First-principles data

a-InGaZnO₄ (low density, 5.53 g/cc), O atom (bonded to 1 In, 1 Ga and 1 Zn at 1.85 to 2.04 Å), defect-free, quenched sample 5 | DFT-r2SCAN (remark: such values missed their lab check; a learned potential made the glass; the sign means little, as η is near 1) | ¹⁷O quadrupole coupling constant (C_Q) 4.50 MHz | EFG asymmetry parameter η 0.98
pristine α-Fe₂O₃(01-12), reaction Fe* + AlCl3(g) → [1 Al in Fe's place]* + FeCl3(g) at a top Fe atom (originally bonded to 5 O), 1.35 nm² cell | RPBE//r²SCAN+rVV10 (remark: not checked against measurements) | reaction energy of the conversion -0.42 eV